V_Ga near the interface of SiO2 on the polar faces of Al0.25Ga0.75N, 5.8 Å into the Al0.25Ga0.75N from interface 1, the metal face, (0001), of Al0.25Ga0.75N against SiO2, at a site bonded to 4 N, Fermi level at the VBM of Al0.25Ga0.75N, against α-Ga by r2SCAN (remark: one site in one model; a broken-symmetry spin state; not checked against measurements) => defect formation energy in charge state +1 7.23 eV, defect formation energy in charge state 0 7.37 eV
NH2 on the (321) surface of molybdenum precovered with 3.6 N(CH3)2 species per nm², 1.11 nm² cell by RPBE//rev-vdW-DF2 (remark: the same calculation in rev-vdW-DF2 missed its lab check on clean surfaces) => formation energy (reference species: NH3(g), H2(g)) -0.47 eV, ΔΔE_ads vs. clean surface (positive = weaker binding) 0.85 eV